First-principles data

* Ce3S4 [I-43d]: DFT-r2SCAN largest atomic moment 1.16 μB, magnetisation 0.28 T, size of the spin polarisation at Fermi level 95 %, lead of parallel spins over the best other order 24 meV per magnetic atom
* Ba₁₆SbP₇O₂₄N₈ [Cm, No. 8]: a learned potential, harmonic, on a structure that the potential relaxed and DFT didn't lowest optical phonon at Γ (negative if imaginary) by a learned potential -35 cm⁻¹, highest phonon at Γ without the LO shift by a learned potential 1098 cm⁻¹, lowest phonon among the waves that double the cell (negative if imaginary) by a learned potential -41 cm⁻¹, most imaginary phonon (negative, or 0 if there is none) by a learned potential -41 cm⁻¹, top of the phonon spectrum by a learned potential 1121 cm⁻¹
* Sr5La6Nb4O24 [C2/c], (001) surface: DFT-r2SCAN surface energy 1.02 J/m²
* Bi₃Sc₄ [I4̄3d, No. 220]: r2SCAN+rVV10 shear modulus 35 GPa, Young's modulus 90 GPa
* LaAlGe2O7 [P21/c]: DFT-r2SCAN volume 12.5 Å³ per atom
* HgCu₂SiTeS₃ [Cm, No. 8]: DFT-r2SCAN shear modulus 27 GPa, Young's modulus 71 GPa
* Sn₄Cu₄Pr₃ [Immm, No. 71]: DFT-r2SCAN volume 22.2 Å³ per atom
* ScNa₃Br₆ [P3̄1c, No. 163]: r2SCAN+rVV10 magnetic moment 0.00 μB per atom